Computed values

1. BaCF (C2/m, no. 12): DD-RSH-CAM calculated E_gap 6.59 eV
2. ScCuCoGa (F-43m), on the lattice of ScIrCoGa: DFT (r2SCAN) calculated E_gap 0.00 eV
3. Cd3STe2 (Cmc2_1, no. 36): HISS calculated E_gap 2.07 eV
4. TaNbCo3Cu (R3m, no. 160): vdW-DF2 calculated E_gap 0.00 eV
5. CoNiSn2 (P-3m1, no. 164): hybrid DFT (HSE06) calculated E_gap 0.00 eV
6. BaGe2 (barium digermanide) (R-3m, no. 166): HSEsol calculated E_gap 0.00 eV; vs measured: BaGe2 (orthorhombic, Pnma): band gap 1.0 eV
7. NiSiO3 (nickel metasilicate) (R-3, no. 148): DFT (PBEsol) calculated E_gap 0.93 eV
8. NaAu2AlF6 (R-3, no. 148), in the NaAg2AlF6 lattice: r²SCAN+rVV10 calculated E_gap 0.93 eV